First-principles data

Sr2ZrRuO6 (I4/m) was studied in PBEsol+DMFT, where its largest persistent d-electron local moment in the paramagnet equals 1.691 Bohr magnetons and its largest equal-time local magnetic moment of any d shell equals 2.046 Bohr magnetons.